Compound, Space group, Case, Functional, Result
Fe6PtNi5, No. 123, +1.6% uniaxial strain along [110], EAM (force field), volume 11.5 Å³/atom
HfTaSi2, No. 123, -, GGA-PBEsol, bulk modulus 148 GPa
ordered Ti0.5Zr0.5S2, No. 164, -2.4% biaxial strain in the (0001) plane, CHGNet 0.3.0+D3(BJ) (machine-learned potential), volume 19.9 Å³/atom
Zn2HgSTe2, No. 156, -, r²SCAN0, theoretical band gap 1.44 eV